orthorhombic CaTi$_2$O$_5$ (Pbam) / DFT-r2SCAN / electron–LO-phonon coupling constant α$_e$ 3.83 / e⁻ polaron binding energy 337 meV / effective LO phonon energy ħω_LO 83 meV